Simulation summary

When HB₄O₅F₃ in P1 is calculated with r2SCAN, the crystallographic density Dx is 2.55 g/cm^3 and the cohesive energy of the solid is 5.89 eV atom⁻¹. When CsAsO₂ (caesium metaarsenite) in Ama2 is calculated with r2SCAN, the crystallographic density Dx is 3.76 g/cm^3. When NaHg in P4/mmm is calculated with r2SCAN, the crystallographic density Dx is 7.48 g/cm^3, the cohesive energy of the solid is 1.02 eV atom⁻¹ and the DOS at the Fermi level is 0.398 per eV per atom. We ran r2SCAN on SnCl₃ in R3̄ and found that its crystallographic density Dx is 3.01 g/cm^3, its energy above the convex hull of competing phases is 42 meV/atom and its cohesive energy of the solid is 2.88 eV atom⁻¹. When rhombohedral CuI in R-3m is calculated with optB86b-vdW, the crystallographic density Dx is 6.00 g/cm^3 and the energy above the convex hull of competing phases is 19 meV/atom. In experiments on CuI (marshite, F-43m), the density is 5.71 g/cm³ (X-ray density). We ran r²SCAN+rVV10 on Hg(CN)₂ in I4̄2d and found that its crystallographic density Dx is 4.28 g/cm^3, its energy above the convex hull of competing phases is 585 meV/atom and its cohesive energy of the solid is 4.58 eV atom⁻¹. Experimentally, it has a density of 3.996 g/cm³ (tetragonal, 298 K). We ran r2SCAN on La₂CBr in R3̄m and found that its crystallographic density Dx is 6.12 g/cm^3, its energy above the convex hull of competing phases is -22 meV/atom, its cohesive energy of the solid is 5.31 eV atom⁻¹ and its DOS at the Fermi level is 0.44 per eV per atom. We ran rev-vdW-DF2 on Cs₄HgTeF₄ in P3m1 and found that its crystallographic density Dx is 5.30 g/cm^3 and its energy above the convex hull of competing phases is 37 meV/atom. We ran PBE on Nb₂BP in P6₃/mmc and found that its crystallographic density Dx is 6.65 g/cm^3, its energy above the convex hull of competing phases is 48 meV/atom, its cohesive energy of the solid is 6.80 eV atom⁻¹ and its DOS at the Fermi level is 0.30 per eV per atom. When ScTiN in R3̄m is calculated with r2SCAN, the crystallographic density Dx is 4.21 g/cm^3, the energy above the convex hull of competing phases is 71 meV/atom, the cohesive energy of the solid is 5.89 eV atom⁻¹ and the DOS at the Fermi level is 0.58 per eV per atom. We ran vdW-DF3-opt2 on Na₂CuAlP₂ in Ibam and found that its crystallographic density Dx is 3.07 g/cm^3 and its energy above the convex hull of competing phases is -11 meV/atom. When BaGe₄ in I4/mmm is calculated with r2SCAN, the crystallographic density Dx is 5.76 g/cm^3, the energy above the convex hull of competing phases is 146 meV/atom, the cohesive energy of the solid is 3.74 eV atom⁻¹ and the DOS at the Fermi level is 0.39 per eV per atom.